At the PBE level, InBi [P4/nmm] (ε_biax = +1.5% in the (001) plane) shows a lattice constant a of 5.045 angstrom, a cell parameter along the c axis of 4.915 angstrom, a theoretical density of 8.597 g/cm³, a mean nearest-neighbour (NN) spacing of 3.180 angstrom, a shortest In nearest-neighbour distance of 3.180 angstrom and a largest In–ligand distance in the first coordination shell of 3.903 angstrom. In experiments on unstrained InBi (P4/nmm), a = 5.015, c = 4.78 Å.